First-principles data

According to PBEsol, KLaZr2O6 (space group Amm2) has a directionally averaged hole effective mass (harmonic mean) of 1.387 m0.
According to PBEsol, CaCd2P2 (space group P-3m1) (at 6 GPa) has a directionally averaged hole effective mass (harmonic mean) of 0.190 m0.
According to PBE, Pd7Ni6Hg6Al7 (space group R-3) has a formation energy per atom of -0.33 eV/atom.
At the PBEsol level, FeWN2 (space group P-6m2) (+1.5% shear strain between [11-20] and [0001]) shows an average DOS within approximately ±0.4 eV of the Fermi level of 0.552 states/eV per atom, a max. atomic spin moment ms of 2.391 Bohr magnetons, an E(ε) − E(0) of 0.193 meV/atom and a shearing stress of 0.622 GPa.